{"formula": "AlH(N(CH3)3)* → Al(N(CH3)3)* + H* on Ru(0001)", "xc": "RPBE//rev-vdW-DF2", "remark": "this method puts whole depositions too far uphill", "surface reaction energy ΔE, each adsorbate in its own cell [eV]": -0.05}
{"formula": "BH3* → BH2* + H* on Mo(110) precovered with 8.9 Cl/nm²", "case": "surface cell area 1.12 nm²", "xc": "optB88-vdW//rev-vdW-DF2", "remark": "not checked against measurements; the layer rearranges into a higher form than its reference, and a lower one may exist", "surface reaction energy ΔE, each adsorbate in its own cell [eV]": -0.19}
{"formula": "amorphous SiO2 surface with an OH density of 4.1 nm⁻²", "case": "reaction [C4H7O2]* + HfCl4 → Cl* + [C4H7O2]HfCl3 at a full inhibitor layer of butanoic acid (bound by nPrCOOH + OH* → C4H7O2* + H2O; 3.4 per nm²), 1.45 nm² supercell", "xc": "r2SCAN+rVV10", "remark": "not checked against measurements; one patch of a glass that a learned potential made; the separated products may be too high; the slab has a lower form", "energy of the separated products relative to the separated reactants [eV]": 0.43}